## LuPdSn (P31m), point defect V_Pd^0 (next to 3 Lu and 6 Sn), simulation box of 27 atoms
hybrid DFT (HSE06) results
density of states N(E) averaged over approximately E_F ± 0.4 eV: 0.335 states/eV per atom

## Hf3TiC2N2 (P4/mmm), point defect V_Ti^0, 32-atom supercell, referenced to the pure elements
DFT (PBEsol) results
defect formation enthalpy ΔH_f: 4.15 eV

## YIrSn (Pnma), (001) surface, 8.0 Å film
HSE12s results
remark: doubtful
density of states N(E) averaged over approximately E_F ± 0.2 eV: 0.507 states/eV per atom

## Au2Cu (Pnma)
MACE-MPA-0 (machine-learned potential) results
volume per atom: 16.2 Å³/atom